[r2SCAN meta-GGA] m-HfO₂, titanium on the hafnium site, neutral charge state: distance between Ti and its nearest O neighbour = 1.89 Å, Ti–O stretching force constant for the nearest O atom = 7.6 eV/Å², distance between Ti and its 2nd closest neighboring O atom = 1.93 Å, radial Ti–O force constant kr (2nd closest neighbouring O atom) = 4.9 eV/Å², d(Ti–O) for the 3rd nearest O atom = 2.03 Å, spring constant for stretching between titanium and the 3rd closest oxygen atom = 2.5 eV/Å²